First-principles data

* NH3-promoted aqueous hydrolysis of the Si-Si bond of Si(SiH3)2F-SiH3 (Si cluster model), 1 M etchant, 3 more waters treated explicitly, associative channel: LC-ωPBE-D3(BJ)/SMD//B3LYP-D4 (remark: this method missed its lab check; in ωB97M-V/SMD it lies below a neighboring minimum, so is no barrier from that side) G(TS3, H transfer) − G(isolated reactants) at 25 °C 54.0 kJ mol⁻¹
* aqueous-phase scission of the indium–arsenic bond in In(OH)2(H2O)-AsH2 (a molecular model for InAs) by HCl, pathway with the new ligand coordinating to the metal first, 3 additional explicit waters, preformed etchant complex at 1 mol/L: ωB97M-V/C-PCM//B3LYP-D4 (remark: this method missed its lab check; in ωB97M-V/SMD it lies below a neighboring minimum, so is no barrier from that side; includes the metal's uptake of water; the metal may hold too few waters) G(TS3, In-As breaking) − ΣG(isolated reactants) at 25 °C -39.4 kJ mol⁻¹
* the aqueous cleavage of the Si-N bond of Si(NH2)2-NH in the ring Si(NH2)2NH(SiH2NH)3 (a cluster model of silicon nitride) by F⁻, 3 further explicit waters, etchant at 1 mol/L, associative path: r²SCAN-D4/SMD//B3LYP-D4 (remark: this method missed its lab check) G(TS3, Si-N breaking) − ΣG(isolated reactants) at 25 °C 74.8 kJ mol⁻¹, ΔG(separated reactants → product complex) at 25 °C -7.0 kJ mol⁻¹
* Hf–O bond cleavage by F⁻ in the hafnium silicate cluster model HfF3-OSi(OH)3 in aqueous solution, extra explicit waters: 3, etchant: 1 M, path: new group binds to the metal first: PBE0-D3(BJ)/SMD//B3LYP-D4 (remark: this method missed its lab check; includes the metal's uptake of water; the metal may hold too few waters; forms with a further bridge, which can be much lower, were left out) G(TS3, Hf-O breaking) − ΣG(isolated reactants) at 25 °C -50.9 kJ mol⁻¹
* breaking of the Hf–O bond of cluster Hf(OH)3–OZr(OH)3 (model of doped or mixed HfO2) by H2O2 in water without cleaving the O–O bond of H2O2, extra explicit waters: 3, etchant: 1 M, path: new group binds to the metal first: ωB97M-V/SMD//B3LYP-D4 (remark: this method missed its lab check; in ωB97M-V/SMD it lies below a neighboring minimum, so is no barrier from that side; includes the metal's uptake of water; the metal may hold too few waters; forms with a further bridge, which can be much lower, were left out) G(TS3, H transfer) − G(isolated reactants) at 25 °C -115.5 kJ mol⁻¹
* the aqueous cleavage of the Si-N bond of Si(NHSiH3)(NH2)2-NHSiH3 (a cluster model of silicon nitride) by water, 3 further explicit waters, in pure water, associative path: ωB97M-V/SMD//B3LYP-D4 (remark: this method missed its lab check; in ωB97M-V/SMD it lies below a neighboring minimum, so is no barrier from that side) G(TS3, H transfer) − G(isolated reactants) at 25 °C 40.0 kJ mol⁻¹
* aqueous Si(OH)3-H + NH2O⁻ reaction (Si-H bond broken), 1 M etchant, 3 more waters treated explicitly, associative channel: LC-ωPBE-D3(BJ)/SMD//B3LYP-D4 (remark: this method missed its lab check; in ωB97M-V/SMD it lies below a neighboring minimum, so is no barrier from that side) G(TS3, H transfer) − G(isolated reactants) at 25 °C 17.6 kJ mol⁻¹
* the aqueous cleavage of the Si-O bond of SiF3-OSiH3 (a cluster model of SiO2) by HF, 4 further explicit waters, etchant at 1 mol/L, associative path: PBE0-D3(BJ)/SMD//B3LYP-D4 (remark: this method missed its lab check; in ωB97M-V/SMD it lies below a neighboring minimum, so is no barrier from that side) G(TS3, H transfer) − G(isolated reactants) at 25 °C 10.2 kJ mol⁻¹
* the aqueous cleavage of the Si-O bond of SiF3-OSi(OH)3 (a cluster model of SiO2) by water (helped by acetic acid), 3 further explicit waters, etchant at 1 mol/L, associative path: r²SCAN-D4/SMD//B3LYP-D4 (remark: this method missed its lab check; in ωB97M-V/SMD it lies below a neighboring minimum, so is no barrier from that side) G_rel of the 3rd TS (2 H transfers, T = 25 °C, separated reactants as reference) 4.0 kJ mol⁻¹
* the aqueous cleavage of the Zr-O bond of Zr(OSiH3)2(OH)-OSiH3 (a cluster model of a silicate of Zr) by HF with H3O⁺, 3 further explicit waters, etchant at 1 mol/L, its parts already together, a path on which the metal first binds the new group: PBE0-D3(BJ)/SMD//B3LYP-D4 (remark: this method missed its lab check; includes the metal's uptake of water; the metal may hold too few waters; forms with a further bridge, which can be much lower, were left out) G(TS3, Zr-O breaking) − ΣG(isolated reactants) at 25 °C -38.1 kJ mol⁻¹, ΔG(separated reactants → product complex) at 25 °C -55.4 kJ mol⁻¹
* aqueous cleavage of the Si-O bond of Si(OSi(OH)3)F2-OSi(OH)3 (a cluster model of SiO2) by water (helped by H3PO4), 1 M etchant, 3 more waters treated explicitly, associative channel: ωB97M-V/C-PCM//B3LYP-D4 (remark: this method missed its lab check; in ωB97M-V/SMD it lies below a neighboring minimum, so is no barrier from that side) G(TS3, H transfer) − G(isolated reactants) at 25 °C 34.3 kJ mol⁻¹
* Hf-O bond breaking by H2O2(aq), without O-O scission, in HfO2 modeled as a HfF3-OHf(OH)3 cluster, extra explicit waters: 3, etchant: 1 M, path: new group binds to the metal first: LC-ωPBE-D3(BJ)/SMD//B3LYP-D4 (remark: this method missed its lab check; in ωB97M-V/SMD it lies below a neighboring minimum, so is no barrier from that side; includes the metal's uptake of water; the metal may hold too few waters; forms with a further bridge, which can be much lower, were left out) G(TS3, H transfer) − G(isolated reactants) at 25 °C -130.6 kJ mol⁻¹
* the aqueous cleavage of the Si-O bond of SiH2(GeH3)-OH (a cluster model of SiGe) by HF, 3 further explicit waters, etchant at 1 mol/L, associative path: LC-ωPBE-D3(BJ)/SMD//B3LYP-D4 (remark: this method missed its lab check; no saddle was found, so a constrained structure stands in for it) G(TS3, Si-O breaking) − ΣG(isolated reactants) at 25 °C 19.8 kJ mol⁻¹
* Si(NH2)2(OH)-NHSiH3 + H2O reaction in aqueous solution (Si–N cleavage, silicon nitride cluster model), 2 additional explicit water molecules, pure water, associative mechanism: PBE0-D3(BJ)/SMD//B3LYP-D4 (remark: this method missed its lab check; in ωB97M-V/SMD it lies below a neighboring minimum, so is no barrier from that side) G(TS3, H transfer) − G(isolated reactants) at 25 °C 25.7 kJ mol⁻¹
* aqueous cleavage of the Sn-O bond of Sn(OH)3-OGa(OH)2(H2O) (a cluster model of an oxide of In, Ga, Zn or Sn, such as IGZO or ITO) by oxalic acid, extra explicit waters: 3, etchant: 1 M, path: new group binds to the metal first: ωB97M-V/SMD//B3LYP-D4 (remark: this method missed its lab check; no saddle was found, so a constrained structure stands in for it; includes the metal's uptake of water; the metal may hold too few waters; forms with a further bridge, which can be much lower, were left out) G(TS3, Sn-O breaking) − ΣG(isolated reactants) at 25 °C -81.7 kJ mol⁻¹
* the aqueous cleavage of the W-N bond of WO2(OH)-NHWO2OH (a cluster model of the oxidised surface of a nitride of W) by H3PO4, 3 further explicit waters, etchant at 1 mol/L, a path on which the metal first binds the new group: ωB97M-V/C-PCM//B3LYP-D4 (remark: this method missed its lab check; the vibrations don't confirm a saddle; includes the metal's uptake of water; the metal may hold too few waters; forms with a further bridge, which can be much lower, were left out) G(TS3, W-N breaking) − ΣG(isolated reactants) at 25 °C -61.7 kJ mol⁻¹